Computed values

Q: What does r2SCAN+rVV10 give for H12N6O4Pd (C2/m) (+3.6% biaxial strain parallel to (001))?
A: The volume is 8.9 Å^3/atom.

Task: estimate the PET-OMAD-S (machine-learned potential) result for O5Ti4 (I4/m).
Answer: volume 9.8 Å^3/atom